{"formula": "Li2BaSrSb2", "sg": "P-3m1", "case": "neutral Sr-on-Li antisite, 24-atom cell, from the pure elements", "xc": "PET-OMat-S (machine-learned potential)", "E_form [eV]": 1.0}
{"formula": "BeTe4Zn3", "sg": "I-42m", "xc": "HSE", "atomic volume [Å³ per atom]": 27}
{"formula": "Sc4SiPS2", "sg": "I-4m2", "case": "(100) surface, 7.9 Å film", "xc": "GGA-PBEsol", "remark": "doubtful", "density of states N(E) averaged over approximately EF ± 0.2 eV [states/eV per atom]": 0.311}
{"formula": "InLa12Sn3", "sg": "P4/mmm", "case": "neutral missing tin atom (V_Sn) (site 2 of 2), 32-atom simulation cell", "xc": "GGA-PBEsol", "density of states N(E) averaged over approximately EF ± 0.4 eV [states/eV per atom]": 1.294}
{"formula": "CaCu2O4Sb2Se2", "sg": "C2/m", "case": "germanium substituting for antimony (Ge_Sb), substituted fraction x = 1/8", "xc": "optB88-vdW", "density of states N(E) averaged over approximately EF ± 0.4 eV [states/eV per atom]": 0.315}
{"formula": "Fe6GaSi", "sg": "P4/mmm", "case": "osmium substituting for iron (Os_Fe) (site 2 of 3), 16.7% Os doping", "xc": "PBEsol+DMFT", "max. long-lived d moment (PM state) [μB]": 2.210, "largest unscreened (instantaneous) d-shell local moment [μB]": 2.531}
{"formula": "Cu2MgO6Zn3", "sg": "P31m", "xc": "SevenNet-0 (machine-learned potential)", "elastic constant C44 [GPa]": 24.71, "highest zone-center phonon frequency of the computed cell [cm⁻¹]": 484.1, "νH": 0.410, "polycrystalline P-wave velocity [km/s]": 5.657, "S-wave velocity of the polycrystalline material [km/s]": 2.211, "Debye temperature (elastic) [K]": 323.8}
{"formula": "Cd4MgS2Te3(11-20) surface", "sg": "R3m", "case": "d_slab = 4.4 Å", "xc": "GGA-PBEsol", "theoretical lowest direct bandgap [eV]": 2.202}
{"formula": "SrY3Zn4", "sg": "P4/mmm", "case": "lanthanum substituting for strontium (La_Sr), substituted fraction x = 1/4", "xc": "WC", "density of states N(E) averaged over approximately EF ± 0.4 eV [states/eV per atom]": 0.849}
{"formula": "MnNi3Zn2", "sg": "P4/mmm", "case": "indium substituting for zinc (In_Zn), substituted fraction x = 1/8", "xc": "GGA-PBEsol", "substitution energy [eV]": 0.4}
{"formula": "RbLaSiC4N8", "sg": "I-4", "case": "neutral Rb interstitial, 30-atom cell, from the pure elements", "xc": "PET-OMat-S (machine-learned potential)", "E_form [eV]": -0.8}
{"formula": "A15 Mo3Sn", "sg": "Pm-3n", "case": "Be substituting for Sn, 1 in 8", "xc": "GGA-PBEsol", "density of states N(E) averaged over approximately EF ± 0.4 eV [states/eV per atom]": 0.550}
{"formula": "Au2Nb2V", "sg": "I4/mmm", "case": "neutral antisite vanadium on the gold sublattice, 25-atom simulation cell", "xc": "r²SCAN", "average displacement of first-nearest-neighbor atoms away from the defect site [Å]": -0.031, "maximum atomic displacement in the host lattice [Å]": 0.095}
{"formula": "C2Ge3", "sg": "I-4m2", "case": "neutral missing germanium atom (V_Ge) (site 1 of 4), 50-atom simulation cell", "xc": "GFN1-xTB (tight binding)", "density of states N(E) averaged over approximately EF ± 0.4 eV [states/eV per atom]": 0.160}
{"formula": "BiCa2KO5", "sg": "Immm", "xc": "MACE-MPA-0 (machine-learned potential)", "atomic volume [Å³ per atom]": 16}
{"formula": "AgSSeY(100) surface", "sg": "P21", "case": "d_slab = 12.5 Å", "xc": "optPBE-vdW", "CBM depth below vacuum [eV]": 4.0}
{"formula": "BaCuCrTe3", "sg": "P21/m", "case": "(010) surface, 4.2 Å film", "xc": "PBEsol+SOC", "net spin moment [μB/atom]": 0.5}
{"formula": "HfP2O6Cl2", "sg": "P-3m1", "xc": "r2SCAN+D3(BJ)", "remark": "doubtful", "average electron effective mass [mₑ]": 1.13}
{"formula": "LaNaS4Sr2", "sg": "P2/m", "case": "neutral missing sulfur atom (V_S) (next to 1 La, 2 Na and 3 Sr), 32-atom simulation cell, with respect to the elemental phases", "xc": "r²SCAN", "E_form [eV]": 4.9}
{"formula": "Ga2S2Se2Zn", "sg": "P1", "xc": "r²SCAN", "atomic volume [Å³ per atom]": 23}
{"formula": "chalcopyrite As2BeGe(110) surface", "case": "d_slab = 11.4 Å", "xc": "r²SCAN", "CBM depth below vacuum [eV]": 4.7}
{"formula": "CuLa2Ni4Pd5", "sg": "Cmmm", "xc": "r²SCAN", "atomic volume [Å³ per atom]": 16}
{"formula": "Ge4Pd2Pt(11-20) surface", "sg": "R-3m", "case": "d_slab = 7.9 Å", "xc": "HSE", "density of states N(E) averaged over approximately EF ± 0.2 eV [states/eV per atom]": 0.384}
{"formula": "HfSc2TiZr4", "sg": "P4/mmm", "case": "neutral antisite titanium on the scandium sublattice (Ti_Sc) (next to 4 Ti and 8 Zr), 32-atom simulation cell", "xc": "GGA-PBEsol", "density of states N(E) averaged over approximately EF ± 0.4 eV [states/eV per atom]": 1.448}
{"formula": "KLaO6Ti2", "sg": "C2/m", "case": "sulfur substituting for oxygen (S_O) (4-fold site), substituted fraction x = 1/18", "xc": "r2SCAN+D3(BJ)-ATM", "substitution energy [eV]": 2.6}
{"formula": "Hf3Ni2Si4", "sg": "C2/m", "xc": "HSE", "remark": "doubtful: it includes the strain energy of another functional's geometry", "heat of formation [eV/atom]": -0.8}
{"formula": "Co2Si3(0001) surface", "sg": "P-3m1", "case": "d_slab = 9.3 Å", "xc": "HLE17", "remark": "doubtful: a missing or small moment may come from starting with too little spin, or none", "workfunction [eV]": 5.7}
{"formula": "V4Rh5", "case": "(100) film, about 8 Å thick ({110} on the underlying cubic axes), with Ir for the outermost Rh", "xc": "HSE", "workfunction [eV]": 4.5}
{"formula": "La2HfO5", "sg": "C2/c", "case": "Cl substituting for O (site 1 of 3), 10% Cl", "xc": "HSE", "length of lattice vector a [Å]": 11.79, "cell length b [Å]": 5.675, "unit-cell edge length c [Å]": 8.388, "⟨dNN⟩ (dopant site, 2-fold coordination) [Å]": 2.609, "ΔV_atom/V_atom [%]": 7.339}
{"formula": "TiW2(001) surface", "sg": "I4/mmm", "case": "d_slab = 19.0 Å", "xc": "MVS", "density of states N(E) averaged over approximately EF ± 0.2 eV [states/eV per atom]": 0.920}
{"formula": "In2MgRh3(10-10) surface", "sg": "P-3m1", "case": "d_slab = 7.7 Å", "xc": "MVS", "density of states N(E) averaged over approximately EF ± 0.2 eV [states/eV per atom]": 0.408}
{"formula": "Cu2LaO4Y(11-20) surface", "sg": "P-3m1", "case": "d_slab = 9.2 Å", "xc": "HSE", "nearest-neighbor distance averaged over all atoms [Å]": 1.920, "extent of the slab's atomic coordinates along the surface normal [Å]": 7.513, "min. internuclear distance [Å]": 1.795}